First-principles data

SnZnMgO4 [No. 74]; r2SCAN+rVV10; computed band gap 2.77 eV
PdNi2W3Ti6 [No. 71]; optPBE-vdW; density of states within about 0.4 eV of the Fermi level 0.683 states/eV per atom
AlZn3 [No. 12], ε_biax = +2% in the (010) plane; GGA-PBEsol (remark: without LO-TO splitting); top optical phonon 264 cm-1
In3Ca3S3ICl2 [No. 8]; LAK (remark: doubtful); mean electron mass 1.02 m_e
Ga2AlSb3 [C222]; optB86b-vdW (remark: doubtful: it includes the strain energy of another functional's geometry); energy of formation -0.13 eV/atom
BaSrO4 [No. 12]; HSE06+BSE; binding energy of the lowest direct exciton 1.468 eV; refractive index at 589 nm with excitons 1.863
SnNi2Pd [No. 123]; GGA-PBEsol; bulk modulus 185 GPa
W3VN4 [No. 38]; HSE (remark: doubtful: it includes the strain energy of another functional's geometry); energy of formation -0.39 eV/atom
Ni2Sr5BaO8 [No. 5]; SOGGA; net moment 0.25 μB/atom
ZnMoO4 [I41/a], at 8 GPa; r²SCAN; computed smallest direct gap 2.034 eV; vs expt.: ZnMoO4 (wolframite, P2/c) at ambient pressure: band gap = 3.22 eV
Al4Ga3P7 [No. 119]; HSE; computed smallest direct gap 2.319 eV
PbZr2Ba3O9 [No. 164], ε_biax = -0.75% in the (0001) plane; r²SCAN; strain normal to the (0001) plane 0.566 %